DFT results

the gas-phase dissociative electron attachment e⁻ + As(iPr)Cl2 → AsCl2⁻ + iPr; B2GP-PLYP-D3(BJ)//ωB97X-D3(BJ) (remark: not checked against measurements; a ground state's spin is unsure); thermodynamic threshold (T = 0 K) 0.79 eV
ReAl6 (space group Cmcm), V_Al-V_Re divacancy; DFT (r2SCAN) (remark: not checked against measurements; a lower path may exist; may depend on the cell's size; uses lower magnetic states in which it wasn't relaxed); ΔVm (b axis) 1.1 Å^3; harmonic transition state theory (hTST) attempt frequency for jumps along b 360 THz; magnitude of the imaginary frequency at the saddle point along b 3.0 THz
anatase titanium(IV) oxide (space group I4_1/amd), Mo interstitial (Mo_i); G₀W₀@r2SCAN + r2SCAN relaxation energies (remark: a lower state may be missing; less sure for a partly filled d or f shell; the host's gap is unsure; not converged with the cell's size; not checked against measurements); charge-state transition level (3+/2+) referenced to the VBM 2.84 eV
titanium monosilicide (TiSi) (space group Pnma), Si antisite on the Ti site (Si_Ti); RPBE + dilute-defect thermodynamics (remark: not checked against measurements); apparent defect formation energy at 300 °C, stoichiometric composition 3.25 eV; E_f^eff (300 °C, 0.2 at.% excess Si) 0.00 eV; E_f^eff (300 °C, 0.2 at.% excess Ti) 6.42 eV